Simulation summary

[PBEsol] LiYAuIn (No. 216), on the lattice of LiYAuAl (remark: doubtful): static dielectric constant = 24
[HSE06] MgAg2SnS4 (No. 111), -1% biaxial strain in the (001) plane: strain normal to the (001) plane = 1.323 %